| compound | space group | theory | remark | enthalpy of formation [eV atom⁻¹] |
|---|---|---|---|---|
| Ti3MoAl2 | Cmmm | LDA | doubtful: it includes the strain energy of another functional's geometry | -0.38 |
| Ga2Ag2SeTe3 | Fmm2 | LDA | doubtful: it includes the strain energy of another functional's geometry | -0.05 |
| Ti5Se3S | Cm | optB88-vdW | doubtful: it includes the strain energy of another functional's geometry | -1.17 |
| Zr4TaN4 | I4/m | PET-OMat-S (machine-learned potential) | - | -1.54 |
| Cd3Zn3SSe5 | P3m1 | PET-OMat-S+D3(BJ) (machine-learned potential) | - | -0.59 |
| Ca2Ir3Sn | R-3m | rSCAN | doubtful: it includes the strain energy of another functional's geometry | -0.52 |
| Nb2Hf2CN | P3m1 | GGA-PBEsol | - | -0.90 |
| SnAl2BaO6 | P4/mmm | AM05 | - | -2.40 |
| W2NbTiC3 | Cm | r²SCAN | - | -0.51 |
| La3Ag2NiGa2Sn | Cm | r2SCAN+rVV10 | - | -0.53 |
| C13H10N4O5 | C2 | MACE-MPA-0+D3(BJ) (machine-learned potential) | - | -0.29 |
| MnBiCu2Se4 | I-42m | MS-PBEl | doubtful: it includes the strain energy of another functional's geometry | -0.23 |
| MoReP2 | P63/mmc | r²SCAN | - | -0.43 |
| Co3Ta | I4/mmm | r²SCAN | doubtful: it includes the strain energy of another functional's geometry | -0.04 |
| Sn3AlY12 | P4/mmm | GGA-PBEsol | - | -0.41 |
| ZrHfGe2O8 | P-42m | GGA-PBEsol | - | -2.45 |